{"formula": "(10-11)-oriented EuGe2-type strontium digermanide surface", "xc": "r²SCAN", "work function [eV]": 3.39}